According to transition-state theory on optB88-vdW//r²SCAN+rVV10 (no better than guessing on published processes), the initial uptake of Hf(NO3)4 after the inhibitor acetylacetone (enol) (100 Pa; a layer with a one-molecule gap in each cell wherever it stays) on bare W(110) versus amorphous Si3N4 with 4.3 NH2 and 4.3 NH per nm² (precursor at 10 Pa) (remark: r2SCAN+rVV10 missed its lab check on sticking probabilities; first steps on ideal surfaces, not a film's selectivity; one patch of a glass that a learned potential made; the limits are for a further step that takes 1 s or no time; the slab has a lower form; this approach missed its lab check on selectivity; uptake on Si3N4 may be too high; uptake on W(110) may be too high) has a lower limit of log10 of the uptake rate on W(110) over that on Si3N4 (250 °C) of 0.0 and a upper limit of log10 of the uptake rate on W(110) over that on Si3N4 (250 °C) of 16.8.